Computed values

methylated a-SiO2 representing SiOCH, with surface densities of 2.8 nm⁻² for Si-CH3 and 1.4 nm⁻² for OH, reaction [C7H18NO2Si]* + Ru(tmm)(CO)3 → [C7H18NO2Si]Ru(tmm)(CO)2* + CO (Ru(tmm)(CO)3 = tricarbonyl(trimethylenemethane)ruthenium) at a full inhibitor layer of (3-aminopropyl)triethoxysilane (bound by APTES + H* → SiC7H18NO2* + C2H6O; 0.7 per nm²), 1.45 nm² cell, gas at 10 Pa / transition-state theory on r2SCAN+rVV10 (remark: not checked against measurements; one patch of a glass that a learned potential made; the slab may have a lower form; with estimated vibrations) / Ea for desorption of the gaseous product (Arrhenius, 250 °C) 0.17 eV / log10 of the pre-exponential factor for product desorption in s⁻¹ at 250 °C 14.0 / lg(k_des/s⁻¹) for gaseous product desorption, T = 250 °C 12.4
clean (100) surface of TiN, reaction [C6H6N]* + ZrCp(NMe2)3 → NMe2* + [C6H6N]Zr(C5H5)(NMe2)2* (ZrCp(NMe2)3 = (cyclopentadienyl)tris(dimethylamido)zirconium) at a full inhibitor layer of aniline (bound by aniline → C6H6N* + ½ H2; 4.5 per nm²), less one molecule per cell,, 1.78 nm² cell / optB88-vdW//r2SCAN+rVV10 (remark: not checked against measurements; a product has no bond to the surface, and might desorb; other bonds change too) / reaction energy before product desorption, relative to the separated reactants -0.95 eV
OH-terminated monoclinic HfO2(-111) (2.3 terminal and 2.3 bridging OH nm⁻²), reaction [C4H9S]* + MoO2Cl2 → Cl* + [C4H9S]MoO2Cl* at a full inhibitor layer of butanethiol (bound by BuSH + OH* → C4H9S* + H2O; 3.8 per nm²), less one molecule per cell,, 1.31 nm² cell / rev-vdW-DF2//r2SCAN+rVV10 (remark: not checked against measurements; from a constrained structure, not a true saddle) / apparent barrier (transition state vs. separated reactants) -0.82 eV / activation barrier from the adsorbed state 0.85 eV
pristine W(110), reaction MoOF4 → MoOF3* + F* at a full inhibitor layer of butanethiol (bound by BuSH → C4H9S* + ½ H2; 6.1 per nm²), 1.48 nm² cell / r2SCAN+rVV10 (remark: not checked against measurements) / reaction energy before product desorption, relative to the separated reactants -2.60 eV
pristine Cu(111), reaction [C4H7O2]* + Ru(EtCp)2 → EtCp* + [C4H7O2]Ru(EtCp)* (Ru(EtCp)2 = bis(ethylcyclopentadienyl)ruthenium) at a full inhibitor layer of butanoic acid (bound by nPrCOOH → C4H7O2* + ½ H2; 6.1 per nm²), less one molecule per cell,, 1.48 nm² cell / rev-vdW-DF2//r2SCAN+rVV10 (remark: not checked against measurements; a surface atom is drawn up, over an unknown barrier; from a constrained structure, not a true saddle) / apparent barrier (transition state vs. separated reactants) 5.44 eV / activation barrier from the adsorbed state 5.91 eV
Ru(0001) surface covered by a quarter monolayer of oxygen on hcp sites in a (2×2) pattern, reaction Ru(EtCp)2 → C14H17Ru* + H* (by C-H scission, on the surface's metal atoms; Ru(EtCp)2 = bis(ethylcyclopentadienyl)ruthenium) at a full inhibitor layer of butanethiol (bound by BuSH → C4H9S* + ½ H2; 5.7 per nm²), 1.76 nm² cell, gas at 10 Pa / transition-state theory on optB88-vdW//r2SCAN+rVV10 (remark: not checked against measurements; from a constrained structure, not a true saddle; with estimated vibrations) / log10 of the surface reaction rate constant relative to the adsorbed state, k in s⁻¹, T = 250 °C -42.8